Calculated properties

Crystal, Functional, Remark, Result
single Rh adatom on the Ir(110) surface, transition-state theory on r2SCAN+rVV10 with PBEsol's prefactor, this method missed its lab check on barriers; the program warned about an electronic state; the slab's magnetism may be an artefact, hop frequency per pathway in the easiest direction at 25 °C 0.11 s⁻¹; hop frequency per pathway in the easiest direction at 100 °C 48 s⁻¹; hop frequency per pathway in the easiest direction at 250 °C 46000 s⁻¹; hop frequency per pathway in the easiest direction at 400 °C 2.1e+06 s⁻¹
single molybdenum adatom on molybdenum (110) with ruthenium on a quarter of the top-layer lattice sites, transition-state theory on RPBE with r2SCAN+rVV10's prefactor, not checked against measurements; the added element's arrangement is assumed, hop frequency per pathway in the easiest direction at 25 °C 0.016 s⁻¹; hop frequency per pathway in the easiest direction at 100 °C 11 s⁻¹; hop frequency per pathway in the easiest direction at 250 °C 20000 s⁻¹; hop frequency per pathway in the easiest direction at 400 °C 1.3e+06 s⁻¹
single W adatom on Ta(110) covered by one pseudomorphic Ti layer, transition-state theory on PBEsol, not checked against measurements; the program warned about an electronic state; the added element's arrangement is assumed, hop frequency per pathway in the easiest direction at 25 °C 790 s⁻¹; hop frequency per pathway in the easiest direction at 100 °C 70000 s⁻¹; hop frequency per pathway in the easiest direction at 250 °C 1.2e+07 s⁻¹; hop frequency per pathway in the easiest direction at 400 °C 2e+08 s⁻¹
single Co adatom on Ru(0001) covered by one pseudomorphic Rh layer, transition-state theory on PBEsol with r2SCAN+rVV10's prefactor, not checked against measurements; the added element's arrangement is assumed, hop frequency per pathway in the easiest direction at 25 °C 2.2e+08 s⁻¹; hop frequency per pathway in the easiest direction at 100 °C 1.3e+09 s⁻¹; hop frequency per pathway in the easiest direction at 250 °C 1.1e+10 s⁻¹; hop frequency per pathway in the easiest direction at 400 °C 3.3e+10 s⁻¹
a single Pt adatom on Pt(100), transition-state theory on RPBE with r2SCAN+rVV10's prefactor, the same calculation in r2SCAN+rVV10 missed its lab check on barriers, hop frequency per pathway in the easiest direction at 25 °C 0.00016 s⁻¹; hop frequency per pathway in the easiest direction at 100 °C 0.28 s⁻¹; hop frequency per pathway in the easiest direction at 250 °C 1400 s⁻¹; hop frequency per pathway in the easiest direction at 400 °C 150000 s⁻¹
"a single Si adatom on θ-TaN(0001), with a full layer of NH in the places of the next N", transition-state theory on r2SCAN+rVV10, "this method missed its lab check on barriers; the program warned about an electronic state; the slab's magnetism may be an artefact; an idealized termination; the prefactor is assumed, and may be tenfold off", hop frequency per pathway in the easiest direction at 25 °C 1.6 s⁻¹; hop frequency per pathway in the easiest direction at 100 °C 700 s⁻¹; hop frequency per pathway in the easiest direction at 250 °C 740000 s⁻¹; hop frequency per pathway in the easiest direction at 400 °C 3.8e+07 s⁻¹
a single Nb adatom on monolayer MoS2, transition-state theory on r2SCAN+rVV10, this method missed its lab check on barriers, hop frequency per pathway in the easiest direction at 25 °C 17 s⁻¹; hop frequency per pathway in the easiest direction at 100 °C 3700 s⁻¹; hop frequency per pathway in the easiest direction at 250 °C 1.6e+06 s⁻¹; hop frequency per pathway in the easiest direction at 400 °C 4.9e+07 s⁻¹
a single Cu adatom on W(211), transition-state theory on RPBE with PBEsol's prefactor, the same calculation in r2SCAN+rVV10 missed its lab check on barriers, hop frequency per pathway in the easiest direction at 25 °C 2.2e+07 s⁻¹; hop frequency per pathway in the easiest direction at 100 °C 2.2e+08 s⁻¹; hop frequency per pathway in the easiest direction at 250 °C 3.1e+09 s⁻¹; hop frequency per pathway in the easiest direction at 400 °C 1.4e+10 s⁻¹
single Ru adatom on the Cu(111) surface, transition-state theory on r2SCAN+rVV10, "this method missed its lab check on barriers; only a scale, as the barrier is under 3 kT", hop frequency per pathway in the easiest direction at 25 °C 7.6e+11 s⁻¹; hop frequency per pathway in the easiest direction at 100 °C 9e+11 s⁻¹; hop frequency per pathway in the easiest direction at 250 °C 1.1e+12 s⁻¹; hop frequency per pathway in the easiest direction at 400 °C 1.2e+12 s⁻¹
single Ti adatom on the Ni(111) surface, transition-state theory on RPBE, "the same calculation in r2SCAN+rVV10 missed its lab check on barriers; only a scale, as the barrier is under 3 kT", hop frequency per pathway in the easiest direction at 250 °C 2e+11 s⁻¹; hop frequency per pathway in the easiest direction at 400 °C 3.7e+11 s⁻¹
"a single Cu adatom on bare TiN(111), ending in Ti", transition-state theory on r2SCAN+rVV10 with rev-vdW-DF2's prefactor, this method missed its lab check on barriers; the program warned about an electronic state; the slab's magnetism may be an artefact, hop frequency per pathway in the easiest direction at 25 °C 2.4e+10 s⁻¹; hop frequency per pathway in the easiest direction at 100 °C 5.6e+10 s⁻¹
single Cu adatom on fcc Co(111), transition-state theory on RPBE, "the same calculation in r2SCAN+rVV10 missed its lab check on barriers; only a scale, as the barrier is under 3 kT", hop frequency per pathway in the easiest direction at 25 °C 1.4e+11 s⁻¹; hop frequency per pathway in the easiest direction at 100 °C 2.4e+11 s⁻¹; hop frequency per pathway in the easiest direction at 250 °C 4.1e+11 s⁻¹; hop frequency per pathway in the easiest direction at 400 °C 5.6e+11 s⁻¹
lone Cr adatom on H/Si(111) with every first-layer Si atom bearing one H, transition-state theory on r2SCAN+rVV10, this method missed its lab check on barriers; may depend on the cell and k-mesh, hop frequency per pathway in the easiest direction at 25 °C 1.3e+09 s⁻¹; hop frequency per pathway in the easiest direction at 100 °C 5.9e+09 s⁻¹; hop frequency per pathway in the easiest direction at 250 °C 3.2e+10 s⁻¹; hop frequency per pathway in the easiest direction at 400 °C 8e+10 s⁻¹
a single Co adatom on monolayer WSe2, transition-state theory on PBEsol with r2SCAN+rVV10's prefactor, the same calculation in r2SCAN+rVV10 missed its lab check on barriers; assumes that the spin changes freely along the path, hop frequency per pathway in the easiest direction at 25 °C 7.4e-11 s⁻¹; hop frequency per pathway in the easiest direction at 100 °C 4.1e-06 s⁻¹; hop frequency per pathway in the easiest direction at 250 °C 1.0 s⁻¹; hop frequency per pathway in the easiest direction at 400 °C 1000 s⁻¹
single Co adatom on the Pd(100) surface, transition-state theory on PBEsol, the same calculation in r2SCAN+rVV10 missed its lab check on barriers, hop frequency per pathway in the easiest direction at 25 °C 1.4e-06 s⁻¹; hop frequency per pathway in the easiest direction at 100 °C 0.0072 s⁻¹; hop frequency per pathway in the easiest direction at 250 °C 120 s⁻¹; hop frequency per pathway in the easiest direction at 400 °C 27000 s⁻¹
lone gold adatom on otherwise adsorbate-free β-Mo2N(001), transition-state theory on rev-vdW-DF2, the same calculation in r2SCAN+rVV10 missed its lab check on barriers, hop frequency per pathway in the easiest direction at 25 °C 0.00053 s⁻¹; hop frequency per pathway in the easiest direction at 100 °C 0.78 s⁻¹; hop frequency per pathway in the easiest direction at 250 °C 3200 s⁻¹; hop frequency per pathway in the easiest direction at 400 °C 320000 s⁻¹